Crystal  Symmetry  Case  Functional  Remark  Result
V_O near the a-Al₂O₃/a-InGaZn₄O₇ interface  -  interface 1, depth 0.1 Å into a-Al₂O₃, CN(Al) = 2, CN(Zn) = 2  HSE  one site in one model; one charge is only metastable; a nearby site is lower; a lower state of another sort isn't counted; not converged with the cell's size; a lower structure may be missing; this method missed its lab check; includes rebonding  offset ΔQ of the potential energy minima in the configuration coordinate diagram, +2/0 13.8 amu^½ Å
amorphous InGaZnO4 of low density (5.53 g/cm³)  -  In atom (with a share of the trapped electrons; neighbours O at 2.21, 2.25, 2.30, 2.39 and 2.42 Å; nearest metal In at 2.87 Å; 2.76 Å from the defect) at interstitial H (charge -1; as a hydroxyl; nearest metals Ga at 2.3 Å, Zn at 2.6 Å, In at 2.8 Å, In at 2.8 Å and Zn at 2.9 Å)  HSE06 on r2SCAN geometries  such values missed their lab check, which had only other elements; a learned potential made the glass; it may ionize in a larger cell; metals trap two of the electrons, and in HSE06 such forms are almost never as stable as charge +1; includes a lasting rearrangement of the glass  ¹¹⁵In NQCC (C_Q) -225 MHz; electric field gradient asymmetry parameter 0.39
chlorine-covered silicon (001) 2×1 surface  -  reaction H(g) + Cl* → HCl(g) (abstraction by a radical) at a surface Si atom, A = 2.36 nm² per surface cell  transition-state theory on HSE06-D3(BJ)//r2SCAN+rVV10 with a CCSD(T) cluster correction  r2SCAN+rVV10 missed its lab check on barriers  log10(rate/s⁻¹) per free site from the gas at 1 Torr, 400 °C 2.1; log10(rate/s⁻¹) per free site from the gas at 1 Torr, 600 °C 3.0; log10(rate/s⁻¹) per free site from the gas at 1 Torr, 800 °C 3.6; log10(rate/s⁻¹) per free site from the gas at 1 Torr, 1000 °C 4.0
a free-standing (010) film of 2 cation layers cut from monoclinic (P21/c) Hf0.5Zr0.5O2  -  Hf and Zr in alternate planes, bare  r2SCAN+rVV10  not checked against measurements; it may have no barrier to the lower form; only metastable  in-plane cation–anion polar displacement magnitude δ∥ at the film center 0.084 Å; magnitude of the out-of-plane cation–anion polar displacement at the film center 0.025 Å
hydroxylated anatase TiO₂(001) surface (4.7 terminal OH/nm²)  -  C atom (bonded to 3 H and C; 2.1 Å above the adsorbate-free surface's top heavy atom) of intact adsorbed iPrOH, at a coverage of 0.78/nm²  PBEsol ΔSCF on r2SCAN+rVV10 geometries  the real surface's full reconstruction is left out  BE(C 1s) relative to E_vac of the surface prior to adsorption (single-line experimental calibration) 290.63 eV
surface reaction Al(C₂H₅)₃Cl* + TiCl₃* ⟶ Al(C₂H₅)₂Cl* + Ti(C₂H₅)Cl₃* on the Al-terminated Al₃Ti(110) slab  -  -  harmonic transition-state theory on r2SCAN+rVV10//rev-vdW-DF2  the same calculation in rev-vdW-DF2 missed its lab check on barriers; may include the slab's own magnetism  log10 of the forward reaction rate per site in s⁻¹ at unit coverages and 200 °C 7.0; log10 of the forward reaction rate per site in s⁻¹ at unit coverages and 300 °C 7.8; log10 of the forward reaction rate per site in s⁻¹ at unit coverages and 400 °C 8.4
In₂O₃ (amorphous)  -  reaction In-O + HF → In-F + H-O of one molecule with one In-O bond, one scissile bond of 2.24 Å picked for a low-energy TS, attacked In centre bearing 5 O, departing O bearing 4 In at 97°, 101° and 135° to the scissile bond  rev-vdW-DF2 on r2SCAN+rVV10 geometries  the same calculation in r2SCAN+rVV10 missed its lab check on reaction energies; a learned potential made the glass; other bonds change too; the search is unsure in glasses with a metal; the molecule falls apart with no barrier  energy of reaction from the separated gas molecule and glass, negative when energetically favored -0.33 eV
gaseous Zr(NEtMe)4  -  name: tetrakis(ethylmethylamido)zirconium (TEMAZ)  ωB97X-D3(BJ)  -  shortest Zr–N bond length (central atom to ligand) 2.052 Å; center-to-ligand d_max(Zr–N) 2.061 Å; min ∠N-Zr-N 107 deg; widest N–Zr–N angle 115 deg
near-surface diffusion of atomic B into the Mo(110) slab  -  B areal density 1.8 nm⁻², from the energetically preferred site in the top 2.15 Å to that 2.15–4.3 Å below the surface  BEEF-vdW on rescaled rev-vdW-DF2 geometries  not checked against measurements  overall barrier height excluding zero-point energy 1.73 eV
the (102) twin boundary in monoclinic HfO2  -  -  r²SCAN  from thin grains and few k-points, so it can be tenths of an eV off  highest occupied level vs. bulk VBM -0.03 eV; lowest unoccupied state relative to the bulk CB minimum 0.09 eV
MoC  P-6m2  Ru migration by the interstitial mechanism  r²SCAN  not checked against measurements  barrier to migration parallel to the (001) plane 1.02 eV; upper bound on the 3D migration barrier 2.86 eV; solution energy at the highest saddle point, relative to bulk Ru 10.08 eV
Si₀.₅Ge₀.₅(100)-(2×1):H with one H per dimer atom  -  C atom (in CH3; bonded to 3 H, and to Si of the surface) of reacted GaMe3 (split into C2H6Ga (on Ge) and CH3 (on Si)), at a coverage of 0.82/nm²  r2SCAN on r2SCAN+rVV10 geometries  one random arrangement of the alloy; other products may be lower  ground-state q_Bader(C) -0.67 e; net Bader charge of the core-ionized carbon atom, core-hole charge included -1.39 e; increase in the adsorbate's Bader electron population with the core hole (an overestimate of the charge transfer) 0.30
Al(CH₂CHCH₂)Cl* → Al(CH₂CHCH₂)* + Cl* on Al/Rh-terminated RhAl(110)  -  -  harmonic transition-state theory on RPBE//rev-vdW-DF2  -  log10 k_fwd (s⁻¹) at 200 °C 8.2; log10 k_fwd (s⁻¹) at 300 °C 9.1; log10 k_fwd (s⁻¹) at 400 °C 9.7; log10 of the reverse rate constant in s⁻¹ at 300 °C, per site at unit coverages 12.2
Cu_2 cluster on a 1T-SnS₂ monolayer  -  most stable cluster geometry obtained, surface reaction not included  r2SCAN+rVV10  this method missed its lab check; a much lower form may have been missed; the flat form isn't level  Eb/n relative to isolated adatoms (positive = attractive) -0.18 eV; E_(N−1) + E1 − EN (adsorbed clusters and isolated adatom) -0.37 eV; energy per atom relative to the bulk metal 1.15 eV; Eb = (E_slab + n E_atom − E_cluster/slab)/n 2.99 eV
gas-phase dissociation BCl2(OSiMe3) → BCl2 + OSiMe3  -  -  B2GP-PLYP-D3(BJ)//ωB97X-D3(BJ)  not checked against measurements  D_0 6.53 eV
substitutional Cl on the Ru site at the Σ7(321)[-111] symmetric tilt grain boundary in CsCl-type RuAl  -  solute coverage of 3.0 nm⁻²  PBEsol + Landauer transport  the same calculation in r2SCAN missed its lab check on pure metals' clean boundaries; the solute changed the boundary's structure; may not be converged  added area-specific resistance vs. the undoped boundary 0.88 fΩ m²; resistance-area product 1.95 fΩ m²; average probability of electron reflection 72.7 %; area-normalised Landauer conductance, G/A 0.3730 ×10¹⁵ S/m²